Computed values

RPBE gives the (112̄) facet of W₄MoC₅ [C2, monoclinic] a ΔE_ads of undissociated N₂ at the RPBE level of -1.04 eV.

RPBE gives the (111) facet of TiAuAl₂ [P4/mmm, tetragonal] a ΔE_ads of undissociated N₂ at the RPBE level of -0.46 eV.

RPBE gives the (001) facet of ReRh₂Pt [P4mm, tetragonal] a ΔE_ads of undissociated N₂ at the RPBE level of -0.40 eV.

RPBE gives the (112̄1) facet of Y₃PdAg₂In₃ [P6̄, hexagonal] a ΔE_ads of undissociated N₂ at the RPBE level of -0.24 eV.

RPBE predicts that the (101) facet of ScCoNi [Imma, orthorhombic] has a ΔE_ads of undissociated N₂ at the RPBE level of -0.89 eV.

RPBE gives the (001) facet of Ca₂AgGa [Amm2, orthorhombic] a ΔE_ads of undissociated N₂ at the RPBE level of -0.15 eV.

RPBE predicts that the (101) facet of LaNiSn [Pnma, orthorhombic] has a ΔE_ads of undissociated N₂ at the RPBE level of -0.64 eV.

RPBE gives the (0001) facet of V₃ReRu₄Ge₂ [R3̄m, rhombohedral] a ΔE_ads of undissociated N₂ at the RPBE level of -0.49 eV.